Simulation summary

Crystal, Space group, System, Functional, Result
W₃N₅, C2/m, -, r2SCAN meta-GGA, heat of formation -0.38 eV per atom
Cd₃BiBr₃, Pm, -, r2SCAN+rVV10, mass density 5.53 g/cm³; energy relative to the most stable decomposition products 102 meV atom⁻¹; cohesive energy 2.14 eV per atom
WAlAuO₆, P2₁/c, -, r2SCAN meta-GGA, mass density 7.79 g/cm³; energy relative to the most stable decomposition products 94 meV atom⁻¹; cohesive energy 5.45 eV per atom
rhabdophane-type yttrium orthophosphate, -, -, r2SCAN meta-GGA, magnetic moment per atom 0.00 Bohr magnetons per atom
CoFe₂Sb₃, P6₃/mmc, (10-11) face, r2SCAN meta-GGA, specific surface energy 1.09 J m⁻²
BaB5O7N, Pna21, -, r2SCAN meta-GGA, heat of formation -2.54 eV per atom
Be₄LiP₃, I4mm, -, r2SCAN meta-GGA, mass density 1.97 g/cm³; energy relative to the most stable decomposition products 46 meV atom⁻¹; cohesive energy 3.78 eV per atom
Ni₂BaSiO₆, R-3m, -, r2SCAN+U, heat of formation -2.12 eV per atom